First-principles data

Within r²SCAN, Sr₂NdSbO₆ [P2₁/c] is found to have a mean Bader atomic volume of strontium of 16.9 Å3, a mean Bader atomic volume of neodymium of 16.1 Å3, a mean Bader atomic volume of antimony of 8.9 Å3 and a mean Bader atomic volume of oxygen of 14.8 Å3.

La2MgN [R3m] was studied in r2SCAN+rVV10, where its mean Bader atomic volume of lanthanum equals 26.5 Å3, its mean Bader atomic volume of magnesium equals 36.4 Å3 and its mean Bader atomic volume of nitrogen equals 14.8 Å3.